An ordered monolayer of the phosphonic acid C12H11O3P (R-PO(OH)2 → RPO3H* + ½ H2, R = biphenyl-4-yl) on bare Pt(111) substrate (3.75 molecules per nm², 1 per cell) was studied in rev-vdW-DF2 (remark: this kind of calculation missed its lab check), where its monolayer thickness (from the uncoated surface's top atom to the molecules', not counting H) equals 10.5 Å.